According to optB88-vdW, ZrWSe4 (R3m) (1 + 1 superlattice) has a DOS near EF (about ±0.4 eV) of 0.295 states/eV per atom, a polycrystalline shear modulus in the Voigt-Reuss-Hill approximation of 21.51 GPa, a VRH Young's modulus of 55.26 GPa, a c11 of 132.5 GPa, a c12 of 54.07 GPa and a c13 of 11.09 GPa.

At the r2SCAN meta-GGA level, NbMoAs2 (C2) (3 + 3 superlattice) shows a DOS near EF (about ±0.4 eV) of 0.494 states/eV per atom, a polycrystalline shear modulus in the Voigt-Reuss-Hill approximation of 102.3 GPa, a VRH Young's modulus of 258.7 GPa, a Poisson's ratio from the Hill-averaged bulk and shear moduli of 0.264, a longitudinal wave velocity of the polycrystalline aggregate of 6.186 km s⁻¹ and a polycrystalline shear wave velocity of 3.501 km s⁻¹.

At the r2SCAN meta-GGA level, CoPdPt6Si2Ge2 (Pm) (1 + 1 superlattice) shows a DOS near EF (about ±0.4 eV) of 0.301 states/eV per atom.

According to DFT (PBEsol), ZrNbC (P3m1) (3 + 3 superlattice) has a DOS near EF (about ±0.4 eV) of 0.770 states/eV per atom.

According to r²SCAN+rVV10, ordered Ta0.25Nb0.75Co (I4mm) has a DOS near EF (about ±0.4 eV) of 1.137 states/eV per atom.

At the mBEEF level, Co2TiAsP (P3m1) (3/3 SL) (remark: doubtful: the average over energy may be far from the value at the Fermi level itself, and can even change the other way) shows a DOS near EF (about ±0.4 eV) of 0.717 states/eV per atom.

At the r2SCAN meta-GGA level, Sn4Au4LaSr (P4mm) (1/1 SL) shows a DOS near EF (about ±0.4 eV) of 0.371 states/eV per atom.

At the r2SCAN meta-GGA level, Ni2YSiGe (P4/nmm) (1/1 SL) shows a DOS near EF (about ±0.4 eV) of 0.506 states/eV per atom.

At the DFT (PBEsol) level, ordered CoAl0.5Ga0.5Ge (Pmc2_1) (1/1 SL) shows a DOS near EF (about ±0.4 eV) of 0.561 states/eV per atom.

According to BEEF-vdW, CrInFCl2 (P4/mmm) has a DOS near EF (about ±0.4 eV) of 0.175 states/eV per atom, a spin polarization near the Fermi level of 99.91 % and a largest local magnetic moment (spin contribution) of 3.700 μ_B.

According to AM05, ordered SrNiCuSi0.5Ge0.5 (P3m1) (1/1 SL) has a DOS near EF (about ±0.4 eV) of 0.480 states/eV per atom.

According to r2SCAN meta-GGA, Pb2Co (I4/mcm) has a DOS near EF (about ±0.4 eV) of 0.842 states/eV per atom.

According to WC, AuB2 (P6/mmm) has a DOS near EF (about ±0.4 eV) of 0.330 states/eV per atom.

At the r2SCAN meta-GGA level, HfV2As (Cmcm) shows a DOS near EF (about ±0.4 eV) of 0.558 states/eV per atom.

At the HSE06 hybrid DFT level, ZnTi3 (Pm-3m) shows a DOS near EF (about ±0.4 eV) of 0.785 states/eV per atom.

According to r2SCAN meta-GGA, W2Ta (Fd-3m) has a DOS near EF (about ±0.4 eV) of 0.818 states/eV per atom.

At the r2SCAN meta-GGA level, IrRuFe6 (P-6m2) (1/1 SL) shows a DOS near EF (about ±0.4 eV) of 1.179 states/eV per atom.

According to DFT (PBEsol), PtNiCo2La2 (Pmna) (2/2 SL) has a DOS near EF (about ±0.4 eV) of 0.867 states/eV per atom, a spin polarization near the Fermi level of -18.11 % and a largest local magnetic moment (spin contribution) of 0.632 μ_B.

According to DFT (PBEsol), GeScBiS2Te2 (Pmm2) (2/2 SL) (remark: doubtful) has a DOS near EF (about ±0.4 eV) of 0.099 states/eV per atom.

At the HSE06 hybrid DFT level, GaIr2W (P4/mmm) shows a DOS near EF (about ±0.4 eV) of 0.245 states/eV per atom.

At the r2SCAN meta-GGA level, UCo4Sn (F-43m) shows a DOS near EF (about ±0.4 eV) of 1.203 states/eV per atom.

At the r2SCAN meta-GGA level, Cu3TiHf (P4mm) (1/1 SL) shows a DOS near EF (about ±0.4 eV) of 0.414 states/eV per atom, a spin polarization near the Fermi level of 2.34 % and a largest local magnetic moment (spin contribution) of 0.341 μ_B.

According to DFT-LDA, VNbC2 (P4/mmm) (1/1 SL) has a DOS near EF (about ±0.4 eV) of 0.495 states/eV per atom.

At the DFT-LDA level, SnNiLaN (P4/nmm) shows a DOS near EF (about ±0.4 eV) of 0.425 states/eV per atom.